First-principles data

## RhZr6Se2 [P-62m]
DFT (r2SCAN) results
lightness (L*): 81
CIE a*: 1
CIE 1976 b* coordinate: 3
C*: 3

## YGeSi [Cmcm]
DFT (r2SCAN) results
lightness (L*): 76
CIE a*: 3
CIE 1976 b* coordinate: 1
C*: 3

## NiAs-type AlP [P63/mmc]
DFT (r2SCAN) results
lightness (L*): 74
CIE a*: -4
CIE 1976 b* coordinate: -3
C*: 5

## PdNb6Ta5 [Immm]
DFT (r2SCAN) results
lightness (L*): 83
CIE a*: -1
CIE 1976 b* coordinate: 7
C*: 7

## PtTa2 [Fmmm]
DFT (r2SCAN) results
lightness (L*): 80
CIE a*: -1
CIE 1976 b* coordinate: 0.00
C*: 1

## W2CuYbO8 [P2/c]
DFT (r2SCAN) results
lightness (L*): 54
CIE a*: -2
CIE 1976 b* coordinate: -2
C*: 3

## Mo2Y3N6 [I4/mmm]
DFT (r2SCAN) results
lightness (L*): 56
CIE a*: -2
CIE 1976 b* coordinate: -15
C*: 15

## Sn3Zn2Ba3 [Cmcm]
DFT (r2SCAN) results
lightness (L*): 79
CIE a*: -1
CIE 1976 b* coordinate: -2
C*: 2

## Ag5Zn2Sn [I4/mmm]
DFT (r2SCAN) results
lightness (L*): 88
CIE a*: 5
CIE 1976 b* coordinate: 5
C*: 7

## La3Au9In2 [Immm]
DFT (r2SCAN) results
lightness (L*): 82
CIE a*: -1
CIE 1976 b* coordinate: 12
C*: 12

## Sc6Ru5Pd [Immm]
DFT (r2SCAN) results
lightness (L*): 71
CIE a*: -1
CIE 1976 b* coordinate: 4
C*: 4

## Rh3MgSc2 [P-3m1]
DFT (r2SCAN) results
lightness (L*): 77
CIE a*: 2
CIE 1976 b* coordinate: 15
C*: 15

## CuPt3Sc2Si4 [P-4m2]
DFT (r2SCAN) results
lightness (L*): 71
CIE a*: 3
CIE 1976 b* coordinate: -2
C*: 4

## CuPtLa2 [P2_1/m]
DFT (r2SCAN) results
lightness (L*): 74
CIE a*: 2
CIE 1976 b* coordinate: 9
C*: 9

## Mg6YLa2 [P6/mmm]
DFT (r2SCAN) results
lightness (L*): 86
CIE a*: -2
CIE 1976 b* coordinate: 3
C*: 4

## La8AuIn2 [C2/m]
DFT (r2SCAN) results
lightness (L*): 83
CIE a*: 1
CIE 1976 b* coordinate: -1
C*: 2